{"formula": "In4Ga3Sb2As5", "sg": "R3m", "xc": "HSE12+SOC", "theoretical smallest direct gap [eV]": 0.156}
{"formula": "Li2MgZrSe4", "sg": "P2/m", "xc": "SCAN0", "theoretical smallest direct gap [eV]": 2.244}